N at the S position (NS) in Zn3Se2S [Cc, #9] (growth conditions giving the lowest defect formation energy) was studied in r²SCAN with HSE06 band edges, where its formation energy with Fermi level in mid gap equals 1.49 eV.

Sm at the Tb position (SmTb) in LiTbSe2 [R-3m, #166] (growth conditions giving the lowest defect formation energy) was studied in r²SCAN with HSE06 band edges, where its formation energy with Fermi level in mid gap equals 0.04 eV.

Li at the Sr position (LiSr) in SrThBr6 [Pmma, #51] (growth conditions giving the lowest defect formation energy) was studied in r²SCAN+rVV10 with HSE06 band edges (remark: further charges may be stable), where its formation energy with Fermi level in mid gap equals 0.89 eV.

Within r²SCAN with HSE06 band edges, antisite Be on the Si sublattice (BeSi) in Cu2BeSiS4 [I-42m, #121] (growth conditions giving the lowest defect formation energy) is found to have a formation energy with Fermi level in mid gap of 0.60 eV.

Li on Ca's site in CaGeSiO5 [C2/c] (in the growth that favours it most) was studied in r²SCAN with HSE06 band edges (remark: further charges may be stable), where its formation energy with Fermi level in mid gap equals 0.31 eV.

S at the P position (SP) in BaSi7P10 [P1, #1] (1a site at x = 0.54, y = 0.17, z = 0.91, growth conditions giving the lowest defect formation energy) was studied in r²SCAN with HSE06 band edges, where its formation energy with Fermi level in mid gap equals 0.12 eV.

Within r²SCAN with HSE06 band edges, Al at the Mg position (AlMg) in BaSrMgSi2O7 [P2_1, #4] (growth conditions giving the lowest defect formation energy) is found to have a formation energy with Fermi level in mid gap of -1.07 eV.

Within r²SCAN with HSE06 band edges, antisite In on the S sublattice (InS) in CuAu-type copper indium sulfide (growth conditions giving the lowest defect formation energy) is found to have a formation energy with Fermi level in mid gap of 1.71 eV.

Within r²SCAN with HSE06 band edges, Cl at the O position (ClO) in Bi6ZnO7(PO4)2 [C2, #5] (4c position, (x, y, z) = (0.07, 0.91, 0.71), growth chemical potentials minimizing the defect's E_form) (remark: further charges may be stable) is found to have a formation energy with Fermi level in mid gap of 0.89 eV.

F at the Se position (FSe) in La2SiO4Se [Pbcm, #57] (growth conditions giving the lowest defect formation energy) was studied in r²SCAN with HSE06 band edges (remark: further charges may be stable), where its formation energy with Fermi level in mid gap equals 0.47 eV.

As on S's site in Ta2Sb2S7 [Imm2] (site 4d at 0 0.31 0.18, in the growth that favours it most) was studied in r²SCAN+rVV10 with HSE06 band edges, where its formation energy with Fermi level in mid gap equals 0.29 eV.

Within r²SCAN with HSE06 band edges, Sc vacancy in KScO2 [R-3m] (in the growth that favours it most) is found to have a formation energy with Fermi level in mid gap of 1.59 eV.